First-principles data

[r2SCAN+SOC] HfZrCu in I4mm, (100) surface, 7.9 Å film: computed band gap = 0.00 eV
[PBE] pyrite-type PtP2 in Pa-3 (remark: doubtful: it includes the strain energy of another functional's geometry): formation energy = -0.69 eV/atom
[r²SCAN] RhNiAs in P4/nmm, (100) surface, 5.3 Å film: work function = 4.90 eV
[PBEsol] Ga4Al2As5Sb in Pm, Bi substituting for Sb, 1 in 4: substitution energy = 0.63 eV